First-principles data

MoSeTe [P63mc], at 4 GPa | rev-vdW-DF2 | cell volume per atom 21.2 Å³ per atom
NbTaO₅ [Cm, #8], ε_biax = -0.75% in the (001) plane | PET-MAD-S 1.6 (machine-learned potential) | cell volume per atom 17.2 Å³ per atom
AlGaIn₂O₆ [R3, #146], [0001] axis strained uniaxially by +2% | DFT-PBE (remark: doubtful) | harmonic average of the effective mass of holes over crystal directions 1.654 mₑ
ZnPdW₆ [P4/mmm, #123] | DFT-PBE | E_f 0.24 eV/atom
Zr₂PbBaO₆ [P4/mmm, #123] | DFT-PBEsol (remark: doubtful) | electron effective mass 0.89 mₑ
NbTiCSi [R3m, #160] | DFT-PBE | E_f -0.61 eV/atom
copper iron diselenide [P3m1, #156], ε_biax = -0.75% in the (0001) plane | DFT (LDA) | near-Fermi-level density of states (DOS, window half-width ≈ 0.2 eV) 1.140 states/eV per atom | average Fermi velocity 1.969 10⁵ m/s | spin polarization ratio near the Fermi energy -38.30 % | largest local magnetic moment (spin contribution) 2.950 μB
SrBaSb₄O₁₂ [P2/m, #10], [100] axis strained uniaxially by +0.75% | DFT-PBEsol (remark: doubtful) | harmonic average of the effective mass of holes over crystal directions 5.072 mₑ
PbLi₂PAs [P4mm, #99] | PET-OMAD-S (machine-learned potential) | G_VRH 9.92 GPa | Young's modulus (Voigt–Reuss–Hill average) 27.58 GPa | C11 53.11 GPa | C12 43.52 GPa | C13 27.75 GPa | C33 70.56 GPa
YFeS3 [Pm-3m] | DFT-PBE | total magnetic moment per atom 0.53 μ_B/atom
bcc columbium | rev-vdW-DF2 | near-Fermi-level density of states (DOS, window half-width ≈ 0.2 eV) 1.582 states/eV per atom | average Fermi velocity 5.491 10⁵ m/s
Fe2PtNi5 [Pmmm] | MS2 (remark: doubtful: it includes the strain energy of another functional's geometry) | E_f -0.12 eV/atom
AlNiIrCo [Pmmm, #47] | PET-OMat-S (machine-learned potential) | bulk modulus 203 GPa
Mo4S7Se [P3m1], at 3 GPa | GLLB-SC | harmonic average of the effective mass of holes over crystal directions 0.800 mₑ
AlScLa₂O₆ [R3̄, #148] | BLYP (remark: doubtful: it includes the strain energy of another functional's geometry) | E_f -3.58 eV/atom
Hf₂GeSiO₈ [I4̄, #82] | SevenNet-0 (machine-learned potential) | lowest zone-centre optic mode frequency (negative when imaginary) 119.3 cm⁻¹
Cd2SnGeO6 [R3] | DFT-PBEsol | lowest zone-centre optic mode frequency (negative when imaginary) 77.21 cm⁻¹
NiMoSi [F4̄3m, #216] | rSCAN | E_f -0.03 eV/atom
NbW₂TiO₈ [P2/m, #10] | DFT (r2SCAN) (remark: doubtful: it includes the strain energy of another functional's geometry) | E_f -2.46 eV/atom
AlGaP₂ [R3m, #160], at a pressure of 6 GPa | DFT-PBEsol (remark: without LO-TO splitting) | highest-frequency Γ mode without LO–TO splitting 472 cm⁻¹
ZrTiGe2 [Pmmn] | revPBE (remark: doubtful: it includes the strain energy of another functional's geometry) | E_f -0.51 eV/atom
Cu₃ScSe₃ [R3̄, #148] | vdW-DF-cx | calculated min. direct gap 0.970 eV
TiZr₃O₈ [I4̄2m, #121], under biaxial strain of +1.5% in the (001) plane, other dimensions fixed | rigid-ion Morse (force field) | elastic strain energy 9.856 meV/atom | avg. in-plane stress (+ = tension) 9.065 GPa
SiSn [P3̄m1, #164] | DFT-PBEsol | near-Fermi-level density of states (DOS, window half-width ≈ 0.2 eV) 0.292 states/eV per atom
NbVNi6 [C2/m], +1% uniaxial strain along [001] | DFT-PBEsol | near-Fermi-level density of states (DOS, window half-width ≈ 0.2 eV) 0.532 states/eV per atom | elastic strain energy 0.591 meV/atom | uniaxial stress σ (positive in tension) 1.721 GPa
AlMn₂P₃ [P6̄m2, #187], at a pressure of 9 GPa | DFT (LDA) | near-Fermi-level density of states (DOS, window half-width ≈ 0.2 eV) 0.736 states/eV per atom
Nb₃TaP₄ [C2/m, #12] | DFT (r2SCAN) | near-Fermi-level density of states (DOS, window half-width ≈ 0.2 eV) 0.690 states/eV per atom
Ni₄Pt₃IrSi₈ [Pm, #6], [100] axis strained uniaxially by +0.8% | DFT-PBEsol | unit-cell edge length a 7.890 Å | b lattice parameter 3.471 Å | c lattice constant 7.854 Å | ρ_calc 9.588 g/cm3 | ⟨d_NN⟩ 2.330 Å | shortest bond length from Si to its first coordination sphere 2.253 Å
Mo2SSe2Te [Pm], -2% uniaxial strain along [010] | DFT (r2SCAN) | calculated min. direct gap 1.071 eV
Sr3SiSe [P3m1] | DFT-PBEsol (remark: doubtful) | harmonic average of the effective mass of holes over crystal directions 0.436 mₑ
beta-cobalt metal | DFT-PBEsol | bulk modulus 250 GPa; vs measured: bulk modulus = 187 GPa (fcc)
SrBaTe₂O₆ [Pm, #6], ε_biax = +2% in the (001) plane | DFT (LDA) | cell volume per atom 17.0 Å³ per atom